First-principles data

When the neutral Vac_{K} defect in K2LaRuO6 (space group Fm-3m) (30-atom cell) is calculated with PBEsol, the density of states within about 0.4 eV of the Fermi energy is 0.439 states/eV per atom. We ran HSE06 on the Ag_{Au} defect in AuCu2In (space group I-4m2) (1 in 9) and found that its density of states within about 0.4 eV of the Fermi energy is 0.240 states/eV per atom. When W2Pt3Pd (space group Pmm2) is calculated with HISS, the density of states within about 0.4 eV of the Fermi energy is 0.392 states/eV per atom. When Sr2RhAuN (space group P4/mmm) is calculated with r2SCAN, the density of states within about 0.4 eV of the Fermi energy is 0.368 states/eV per atom, the modulus of rigidity (Hill average) is 37.21 GPa, the Hill Young's modulus E_H is 95.72 GPa, the elastic stiffness constant C11 is 116.0 GPa, the elastic stiffness constant C12 is 28.16 GPa and the elastic stiffness constant C13 is 37.57 GPa.